Simulation summary

* acetic acid adsorbed on hydroxylated β-Ga2O3(010), with 5.8 terminal OH and 5.8 bridging OH per nm², coverage 0.73 per nm², intact: r2SCAN+rVV10 shortest interfacial O-Ga bond, adsorbate O to substrate Ga 2.07 angstrom, shortest H-bond donated by the adsorbate (O–H···O, H···acceptor distance) 1.35 angstrom, largest O-H bond length change upon adsorption 0.126 angstrom, largest C-O bond length change upon adsorption -0.073 angstrom, largest change in C-C bond length on adsorption -0.004 angstrom
* CO2(ads) on a-InGaZnO4, OH site density 6.9 /nm², adsorbed without dissociation, 0.86/nm²: r2SCAN+rVV10 (remark: one small patch, and a learned potential made the glass; the surface is metastable, as it has a lower form; at best metastable, as a reacted form is lower in r2SCAN+rVV10; a bond of the surface opens) shortest interfacial O-Ga bond, adsorbate O to substrate Ga 1.88 angstrom, shortest interfacial C-O bond, adsorbate C to substrate O 1.38 angstrom, shortest hydrogen bond donated by surface O-H groups, H···O distance 1.78 angstrom, largest C-O bond length change upon adsorption 0.144 angstrom
* OH adsorbed on the clean In0.5Ga0.5As(110) surface, adsorbed without dissociation, 0.69/nm²: r2SCAN+rVV10 (remark: the alloy is an ordered stand-in) shortest interfacial O-Ga bond, adsorbate O to substrate Ga 1.80 angstrom, largest O-H bond length change upon adsorption -0.008 angstrom
* H2O adsorbed on GaN(0001), with three Cl for every four top Ga atoms, coverage 0.95 per nm², intact: r2SCAN+rVV10 (remark: distant slab atoms move, so it may depend on the cell's size; the slab has an unscreened polarization field) shortest interfacial O-Ga bond, adsorbate O to substrate Ga 1.93 angstrom, shortest O-H···Cl hydrogen bond length, from adsorbate H to acceptor Cl 1.95 angstrom, largest O-H bond length change upon adsorption 0.033 angstrom
* atomic O adsorbed on GaAs(100)-(2×2), ending in As-S pairs, at an adsorbate coverage of 0.78 per square nanometre: r2SCAN+rVV10 (remark: a bond of the surface opens) shortest interfacial O-Ga bond, adsorbate O to substrate Ga 1.83 angstrom, shortest interfacial O-As bond, adsorbate O to substrate As 1.74 angstrom